- monoclinic hafnium dioxide (space group P21/c), (Zr_Hf–C_O) defect complex, charge +1, spin 1/2, on the O site with 3 Hf at a mean 2.08 Å, about C1 symmetry, nucleus: Hf with 7 O at 2.04 to 2.24 Å, 3.14 Å from the atom with the most spin: r2SCAN on HSE06 geometries (remark: the isotropic part lacks core polarization) ¹⁷⁷Hf Fermi contact hyperfine interaction 28.0 MHz, ¹⁷⁷Hf dipolar HFC A_dip (A∥ = A_iso + 2A_dip) 1.76 MHz